the calcium molybdenum telluride CaMo6Te6 in #174 was studied in hybrid DFT (HSE06), where its calculated gap between filled and empty levels equals 0.000 eV.

Within DD-PBE0, substitutional manganese on the sulfur site (site 1 of 3) in titanium trisulfide in #11 (1 in 24) is found to have a calculated gap between filled and empty levels of 0.297 eV, a net spin moment of the cell of 3 μB and a largest spin moment on one atom of 3.898 μB.